Calculated properties

Task: estimate the r2SCAN result for tetragonal Hf1 Pt1 Zr1 (P4/mmm).
Answer: Hf-site V$_{zz}$ 11.9 ×10²¹ V/m², magnitude of C$_Q$(Hf) 966 MHz and highest pure quadrupole resonance frequency of hafnium 207 MHz

Q: What does r2SCAN give for monoclinic Ba2 Ir1 O6 Pt1 (C2/m)?
A: The occupation n_5p per Ba atom is 5.9, the barycentre of the filled part of the Ba 5p band referenced to the valence band edge E$_v$ is -11.79 eV, the occupation n_5d per Pt atom is 8.2, the barycentre of the filled part of the Pt 5d band referenced to the valence band edge E$_v$ is -2.93 eV, the occupation n_5d per Ir atom is 6.2 and the barycentre of the filled part of the Ir 5d band referenced to the valence band edge E$_v$ is -5.01 eV.

Q: What does r2SCAN give for Sr3Au (P4/mmm)?
A: The DOS(E$_F$) is 0.55 per eV per atom.

Q: What does r2SCAN give for TaN on ZnTe(001)?
A: The interface energy E$_{int}$ is 0.68 J/m^2.

Task: estimate the r2SCAN+U result for monoclinic Cu3 O4 Ti1 (C2/m).
Answer: energy above the convex hull 35 meV per atom

Q: What does r2SCAN give for monoclinic C1 Pt2 Sc6 (P2$_1$/c)?
A: The Pt-site V$_{zz}$ is 12.3 ×10²¹ V/m² and the electric field gradient asymmetry η at the platinum nucleus is 0.86.

Task: estimate the r2SCAN result for YCo4Ge2 (P42/mnm).
Answer: spin stiffness D 582 meV Å² and exchange constant A 14 pJ/m

Q: What does r2SCAN give for Sr3GaAl (Pmmn)?
A: The ω$_p$ is 1.88 eV, the r.m.s. Fermi speed is 3.44 ×10⁵ m/s, the λ × ρ$_0$ is 52.7 ×10⁻¹⁶ Ω m², the lowest free-carrier plasma energy is 1.24 eV, the largest principal plasma frequency is 2.16 eV and the resistivity–mean free path product along the best axis is 37.0 ×10⁻¹⁶ Ω m².

Task: estimate the r2SCAN result for rhombohedral Au2 Sr4 Zn1 (R$\bar{3}$m).
Answer: position of the lowest plasmon resonance 3.99 eV and width of the transparent region above the plasmon frequency 0.00 eV

Q: What does r2SCAN+rVV10 and r2SCAN give for tetragonal Al2 Ge1 Te1 (I$\bar{4}$2d)?
A: The m* (hole polaron) is 0.39 m_e.

Q: What does r2SCAN give for Na2Ni2NpSe4 (P-1)?
A: The energy above the convex hull is 72 meV per atom.

Task: estimate the r2SCAN + spin-orbit coupling result for orthorhombic Cs1 F6 Ga1 Mn1 (Imma).
Answer: magnetic anisotropy constant K 0.011 MJ/m³ and magnetocrystalline anisotropy (MCA) 0.010 meV per magnetic atom

Q: What does r2SCAN + spin-orbit coupling give for tetragonal Al5 Co4 Cr1 (P4/mmm)?
A: The m$_L$(Cr) with spins along the c direction is -0.007 μB and the orbital contribution to the Cr magnetic moment with spins oriented along the a axis is -0.011 μB.

Q: What does r2SCAN with HSE06 band edges give for the $\mathrm{Mn_{Ga}}$ defect in tetragonal Ga2 S1 Si1 (I$\bar{4}$2d) (in the growth that favours it most) (remark: further charges may be stable)?
A: The E$_f$(q = 0, E$_F$ = E$_{VBM}$) is 1.28 eV.

Task: estimate the r2SCAN result for gold-197 Mössbauer spectra of monoclinic Ag2 Au1 Ba6 Ir1 (P2$_1$/c).
Answer: quadrupole splitting (QS) at the Au site 0.53 mm/s, Au-site V$_{zz}$ 4.33 ×10²¹ V/m² and electric field gradient asymmetry η at the gold nucleus 1

Q: What does r2SCAN + spin-orbit coupling give for Hf3Co2Ir (P4/mmm)?
A: The m$_L$(Ir) with spins along the c direction is 0.013 μB and the orbital contribution to the Ir magnetic moment with spins oriented along the a axis is 0.024 μB.

Task: estimate the r2SCAN+rVV10 with HSE06 band edges result for the P4$_2$/nmc HfO$_2$(101)/R$\bar{3}$ Ba$_2$BiSbO$_6$(0001) heterojunction (remark: this method missed its lab check).
Answer: conduction band offset E$_c$(HfO$_2$) − E$_c$(Ba$_2$BiSbO$_6$) 0.34 eV

Q: What does r2SCAN + spin-orbit coupling give for holes in triclinic Ag4 Hg3 Se9 Sn2 (P1) (remark: The undoped crystal's own electrons and holes change the coefficient by 10 μV/K or more up to 10¹⁸ per cm³ at 600 K and up to 10¹⁹ at 900 K, and the second set's often at heavier doping and lower temperature too. Those values, of which some even have their sign reversed, hang on the gap, and on giving electrons and holes the same relaxation time. r2SCAN usually makes a gap too narrow. HSE06 gives these bands a gap of 0.95 eV)?
A: The max. power factor/τ (T = 300 K) is 6.4 ×10¹⁰ W/(m K² s) and the max. power factor/τ (T = 600 K) is 17 ×10¹⁰ W/(m K² s).

Task: estimate the r2SCAN+rVV10 result for orthorhombic Cs1 Li1 Np1 Te3 (Cmcm).
Answer: energy above the convex hull 20 meV per atom

Task: estimate the r2SCAN+U result for tetragonal F2 Mo1 O1 (I4/m).
Answer: Mo–O nearest-neighbor distance 1.81 angstrom and Mo–F nearest-neighbor distance 2.03 angstrom

Q: What does HSE06 + spin-orbit coupling give for holes in monoclinic F1 Na1 O4 S1 Zn1 (C2/c)?
A: The Seebeck coefficient α for a doping density of 1e+18/cm³ at 300 K is 690 μV K⁻¹, the Seebeck coefficient α for a doping density of 1e+19/cm³ at 300 K is 492 μV K⁻¹, the Seebeck coefficient α for a doping density of 1e+20/cm³ at 300 K is 297 μV K⁻¹ and the Seebeck coefficient α for a doping density of 1e+21/cm³ at 300 K is 128 μV K⁻¹.

Q: What does r2SCAN give for Li2CaNpSe4 (P2/m)?
A: The calculated E$_{gap}$ with SO coupling is 1.03 eV.

Q: What does r2SCAN give for monoclinic Hf1 Mg1 N4 Nb2 (P2/m)?
A: The T$_{vis}$ of a 10 nm film is 58 %.

Q: What does r2SCAN with HSE06's shift give for melt-quenched amorphous Ge$_{37}$Si$_{31}$Te$_{32}$ (remark: a learned potential made the glass; this method failed a lab check: Tauc gap, between like materials)?
A: The calculated band gap energy by the Tauc method is 0.559 eV.